1. Ga2Al3P5 in C2: hybrid DFT (HSE06) cell volume per atom 20.4 Å³/atom